Calculated properties

K4NiPdTe4 [No. 12]
functional: GGA-PBEsol
formation energy: -0.71 eV/atom

Ti2TaIr [No. 123], (110) facet, slab thickness = 4.4 Å
functional: LDA
remark: doubtful: it includes the strain energy of another functional's geometry
surface energy: 2.46 J/m2

Nb4InB2P [No. 187], (11-20) facet, slab thickness = 6.5 Å
functional: HSE
work function: 3.75 eV

Ba6As4BiSb [P31m]
functional: r²SCAN
bulk modulus: 33 GPa